We ran GFN1-xTB (tight binding) on wurtzite indium arsenide (-0.8% equibiaxial strain in (10-10)) and found that its energy relative to the unstrained cell is 0.833 meV/atom and its mean in-plane stress, positive in tension is -0.597 GPa.
When Ga2Se2Te (I4_1md, No. 109) (-0.75% equibiaxial strain in (001)) is calculated with MACE-MPA-0 (machine-learned potential), the energy relative to the unstrained cell is 0.594 meV/atom and the mean in-plane stress, positive in tension is -0.429 GPa.
We ran PET-OMat-S (machine-learned potential) on ordered Ta0.5Nb0.5WCo4 (P3m1, No. 156) (-4.5% uniaxial deformation along [1-100], cell otherwise fixed) and found that its energy relative to the unstrained cell is 34.53 meV/atom and its uniaxial stress, positive in tension is -21.33 GPa.
When HfNbCGe (P-3m1) (+2.4% biaxial strain in the (11-20) plane) is calculated with PET-OMat-S (machine-learned potential), the energy relative to the unstrained cell is 17.96 meV/atom and the mean in-plane stress, positive in tension is 7.380 GPa.
We ran DFT (PBEsol) on RbSc5Se4Te4 (Cm, No. 8) (+2.4% equibiaxial strain in (001)) and found that its energy relative to the unstrained cell is 6.588 meV/atom and its mean in-plane stress, positive in tension is 1.588 GPa.
We ran SevenNet-l3i5 (machine-learned potential) on Cu2FeNiZr8 (P422, No. 89) (strained +5.4% in shear between [001] and [110]) and found that its energy relative to the unstrained cell is 2.800 meV/atom and its shear stress is 0.891 GPa.
We ran PET-MAD-S 1.6 (machine-learned potential) on S7SeSn3Ti (R3m, No. 160) (-1% uniaxial deformation along [0001]) and found that its energy relative to the unstrained cell is 0.675 meV/atom and its uniaxial stress, positive in tension is -0.907 GPa.
When Cd2K2PbTe4 (C2/m, No. 12) (-2% uniaxial deformation along [100]) is calculated with SevenNet-l3i5 (machine-learned potential), the energy relative to the unstrained cell is 1.248 meV/atom and the uniaxial stress, positive in tension is -0.552 GPa.
When TiMoCo3Pt3 (P-4m2) (-2.25% biaxial strain in the (001) plane, other dimensions held) is calculated with EAM (force field), the energy relative to the unstrained cell is 20.42 meV/atom and the mean in-plane stress, positive in tension is -10.91 GPa.
When ordered CuIn0.5Al0.5O2 (P2/m, No. 10) (+0.5% equibiaxial strain in (100)) is calculated with DFT (PBEsol), the energy relative to the unstrained cell is 0.332 meV/atom and the mean in-plane stress, positive in tension is 1.088 GPa.
We ran mBEEF on indium bismuthide (P4/nmm, No. 129) (+1.6% equibiaxial strain in (110)) and found that its energy relative to the unstrained cell is 2.015 meV/atom and its mean in-plane stress, positive in tension is 0.649 GPa.
When ErRbS2 (R-3m, No. 166) (+1% uniaxial deformation along [1-100]) is calculated with SevenNet-0 (machine-learned potential), the energy relative to the unstrained cell is 0.525 meV/atom and the uniaxial stress, positive in tension is 0.622 GPa.
We ran DFT (r2SCAN) on K2NiF4-type calcium orthogermanate (+1.5% uniaxial deformation along [110], cell otherwise fixed) and found that its energy relative to the unstrained cell is 1.849 meV/atom and its uniaxial stress, positive in tension is 3.843 GPa.
We ran OFR2 on RbMgCuTe2 (I-4m2) (+3% uniaxial strain along [110], other dimensions held) and found that its energy relative to the unstrained cell is 2.975 meV/atom and its uniaxial stress, positive in tension is 1.187 GPa.
When ordered Hf0.5Zr0.5Se1.75Te0.25 (Pm, No. 6) (+0.75% uniaxial deformation along [100]) is calculated with rev-vdW-DF2, the energy relative to the unstrained cell is 0.383 meV/atom and the uniaxial stress, positive in tension is 0.653 GPa.
We ran BEEF-vdW on InNZr3 (Pm-3m, No. 221) (-1% uniaxial deformation along [001]) (remark: doubtful) and found that its energy relative to the unstrained cell is -1.446 meV/atom.
When H6Mg2Ru (Fm-3m, No. 225) (+1% uniaxial deformation along [111]) is calculated with DFT (PBEsol), the energy relative to the unstrained cell is 0.188 meV/atom and the uniaxial stress, positive in tension is 1.347 GPa.
When a nanosheet of cadmium bromide (+2% in-plane uniaxial strain perpendicular to the shortest lattice vector) is calculated with MACE-MPA-0+D3(BJ) (machine-learned potential), the energy relative to the unstrained cell is 1.220 meV/atom and the uniaxial stress, positive in tension is 0.416 N/m.
We ran DFT (PBEsol) on YRuIr (Imma) (-3.6% biaxial strain in the (001) plane) and found that its energy relative to the unstrained cell is 34.61 meV/atom and its mean in-plane stress, positive in tension is -9.119 GPa.
When pyrochlore Sc2Si2O7 (Fd-3m) (+2.25% shear strain between [001] and [110]) is calculated with PET-OMat-S (machine-learned potential), the energy relative to the unstrained cell is 1.852 meV/atom and the shear stress is 2.822 GPa.
We ran SevenNet-l3i5 (machine-learned potential) on ordered CdSn0.5Ge0.5As2 (I-42m, No. 121) (strained +3% in shear between [110] and [001]) and found that its energy relative to the unstrained cell is 1.729 meV/atom and its shear stress is 0.658 GPa.
When AgCu4Ir (P3m1, No. 156) (+3% uniaxial deformation along [11-20], cell otherwise fixed) is calculated with DFT-LDA, the energy relative to the unstrained cell is 10.12 meV/atom and the uniaxial stress, positive in tension is 8.173 GPa.
We ran MACE-MPA-0 (machine-learned potential) on Fe3AlInSi3 (P-1) (-1% biaxial strain in the (001) plane) and found that its energy relative to the unstrained cell is 2.409 meV/atom and its mean in-plane stress, positive in tension is -3.047 GPa.
We ran DFT (r2SCAN) on BaSrLaTaO6 (Cm) (-3% uniaxial strain along [001]) and found that its energy relative to the unstrained cell is 7.787 meV/atom and its uniaxial stress, positive in tension is -5.103 GPa.
When MgO4Sn3 (I4mm, No. 107) (strained +1.2% in shear between [110] and [001]) is calculated with SevenNet-0+D3(BJ) (machine-learned potential), the energy relative to the unstrained cell is 0.025 meV/atom and the shear stress is 0.033 GPa.
When AgCuHgGeS4 (I-4) (-2% uniaxial strain along [100]) is calculated with DFT (PBEsol), the energy relative to the unstrained cell is 1.020 meV/atom and the uniaxial stress, positive in tension is -0.751 GPa.
When BaO6PbSn2 (Amm2, No. 38) (+0.5% equibiaxial strain in (001)) is calculated with DFT (r2SCAN), the energy relative to the unstrained cell is 0.458 meV/atom and the mean in-plane stress, positive in tension is 1.328 GPa.
When ordered BaSn0.75Ge2.25 (Cm, No. 8) (+1.6% uniaxial deformation along [001]) is calculated with PET-OMat-S (machine-learned potential), the energy relative to the unstrained cell is 1.136 meV/atom and the uniaxial stress, positive in tension is 0.829 GPa.
We ran rSCAN on BrF2Na (R-3m, No. 166) (-2.4% equibiaxial strain in (0001)) and found that its energy relative to the unstrained cell is 3.723 meV/atom and its mean in-plane stress, positive in tension is -1.190 GPa.
When Sc2CI2 (P-3m1) (-1.5% biaxial strain in the (0001) plane, other dimensions held) is calculated with vdW-DF3-opt1, the energy relative to the unstrained cell is 5.683 meV/atom and the mean in-plane stress, positive in tension is -2.710 GPa.
When Co4PdSc5 (P4/mmm, No. 123) (-1% equibiaxial strain in (001)) is calculated with MACE-MPA-0 (machine-learned potential), the energy relative to the unstrained cell is 2.031 meV/atom and the mean in-plane stress, positive in tension is -2.058 GPa.
We ran r²SCAN+D3(BJ) on HfSe6TiZr (P312, No. 149) (+1.5% equibiaxial strain in (0001)) and found that its energy relative to the unstrained cell is 4.566 meV/atom and its mean in-plane stress, positive in tension is 2.070 GPa.